Crystal; System; Theory; Remark; Effective correlation energy U_eff [eV]
O interstitial defect in a low-density amorphous InGaZnO4 network (5.24 g cm⁻³); site giving a peroxo group in the 0 state, bound through one O to two In at 2.18 and 2.21 Å and through the other to Ga at 1.96 Å and In at 2.22 Å; HISS; "a learned potential made the glass; not checked against measurements, and a related check on crystals missed; a single hole may be bound too weakly; one site in one model; a lower form of another sort isn't counted"; -1.46